DFT results

Crystal & Symmetry & Theory & Result \\
\hline
SrZn₂O₃ & Pmn2₁, #31 & DFT-r2SCAN & atomic volume 13.8 Å³ per atom \\
calcium iodide & P3̄m1, #164 & strained cells' stresses (r²SCAN+rVV10) & longitudinal elastic stiffness given to AMSET 25 GPa \\